PET-MAD-S 1.6 (machine-learned potential) predicts that a (111) slab of cubic barium difluoride (film thickness 10.8 Å) has a surface energy γ of 0.4 J m⁻². In the lab, it shows a surface energy of 0.28 J/m² ((111) face, cleavage). DFT (LDA) predicts that Sb4Se3Te3 (space group Pmn2_1, orthorhombic) (remark: doubtful: the gap is so narrow that the bands may be inverted) has an electron effective mass m* of 0.16 mₑ. DFT-PBEsol predicts that a (110) slab of ScAlN2 (space group P4/mmm, tetragonal) (film thickness 15.0 Å) has an E_vac − E_VBM of 3.7 eV. SevenNet-0 (machine-learned potential) gives a Cl substitutional on F (Cl_F) in rock salt lithium fluoride (1 of 27 replaced) a substitution energy of 2.9 eV. HSE06@PBE gives a (11-20) slab of GaAlSb2 (space group R3m, rhombohedral) (film thickness 13.0 Å) a theoretical bandgap energy of 1.1 eV. DFT-PBEsol predicts that the neutral P vacancy (V_P) in B3PSb2 (space group P3m1, trigonal) (54-atom supercell under +1% (0001) biaxial strain ({111} of the parent cubic lattice)) (remark: doubtful: the moment doesn't fit the electron count, so bands are partly filled on this k-mesh) has a total spin moment ms of the cell of 0.778 Bohr magnetons and a max. atomic spin moment ms of 0.098 Bohr magnetons. DFT-PBEsol gives an As substitutional on P (As_P) (site 3 of 5) in GaAl4P5 (space group Cm, monoclinic) (1 of 15 replaced) a substitution energy of 0.3 eV. PET-OMAD-S (machine-learned potential) predicts that Ti2ZrCN2 (space group I4/mmm) (remark: without LO-TO splitting) has a highest Γ-point phonon frequency of 681 cm^-1. AM05 predicts that hafnium germanate (space group Cmmm, orthorhombic) has a theoretical widest DOS gap near the Fermi level EF of 1.422 eV and a theoretical electronic gap between occupied and empty levels of 1.422 eV. DFT-PBEsol gives a (110) film of RuNiAl2 (about 10 Å thick, with Co for the outermost Al) a D(E) averaged from about 0.2 eV below to about 0.2 eV above EF of 0.932 states/eV per atom, a spin polarisation of the electronic states near the Fermi level of -41.38 % and a max. atomic spin moment ms of 1.724 Bohr magnetons. DFT-PBE gives the (100) surface of C11b Cr2Al (space group I4/mmm) (8.9 Å film) (remark: doubtful) a D(E) averaged from about 0.2 eV below to about 0.2 eV above EF of 0.972 states/eV per atom. PET-OMat-S (machine-learned potential) predicts that FeCoB (space group Ima2) has an incompressibility of 243 GPa. DFT-PBE gives the (11-20) surface of K2PdC2 (space group P-3m1) (10.4 Å film) a surface energy γ of 0.3 J m⁻². r²SCAN+D3(BJ) gives Sn2SeO3 (space group R-3m, rhombohedral) a theoretical bandgap energy of 2.2 eV. DFT-PBEsol gives AlInB2O6 (space group R-3) a volume per atom of 9 A^3/atom. PET-OMAD-S+D3(BJ) (machine-learned potential) gives a (100) slab of copper silver sulfide (space group Cmcm, orthorhombic) (film thickness 7.8 Å) a surface energy γ of 0.7 J m⁻². DFT-PBE predicts that a neutral Si vacancy (8-fold site) in PdNiSi2 (space group P21/m) (32-atom cell, from the pure elements) has an E_form of 1.2 eV. SevenNet-0 (machine-learned potential) predicts that the neutral Ti vacancy (V_Ti) in lithium orthotitanate (space group Cmcm, orthorhombic) (pure-element reservoirs, 36-atom supercell) has an E_form of 15.5 eV. DFT-PBE gives a (10-10) slab of carborundum (space group P6_3/mmc, hexagonal) (film thickness 9.9 Å) an average nearest-neighbor distance ⟨dNN⟩ of 2.005 Å, a slab thickness between the outermost nuclei of 8.926 Å and a minimum nearest-neighbour distance of 1.970 Å. revPBE predicts that the (010) surface of Rb2Pd3Se4 (space group Fddd) (11.1 Å film) has a work function Φ of 4.0 eV. DFT (LDA) predicts that the neutral Cl vacancy (V_Cl) (1-fold site) in hafnium(IV) chloride (space group P-1, triclinic) (Cl-rich limit, 30-atom supercell) (remark: doubtful: it includes the strain energy of another functional's geometry) has an E_form of 4.2 eV. DFT-PBEsol gives the (110) surface of rock-salt SnSb (space group Fm-3m) (12.9 Å film) a surface energy γ of 0.5 J m⁻². DFT-r2SCAN predicts that a (010) slab of FeNiB (~8 Å thick ({100} of the parent tetragonal lattice), outermost Fe replaced by Pd) has a magnetic moment of 0.6 μB/atom. PET-OMat-S (machine-learned potential) gives the (110) surface of LaH3 (space group Fm-3m) (11.7 Å film) a surface energy γ of 0.7 J m⁻².